Computed values

Calculations on intermetallic MnGa [I4₁/amd, No. 141] with r²SCAN yield a Mn 3d electron count per atom (filled states) of 5.7, an occupied Mn 3d band center relative to the Fermi level of -2.50 eV, a Ga 4s electron count per atom (filled states) of 1.2, an occupied Ga 4s band center relative to the Fermi level of -6.86 eV, a Ga 4p electron count per atom (filled states) of 2.5 and an occupied Ga 4p band center relative to the Fermi level of -3.74 eV.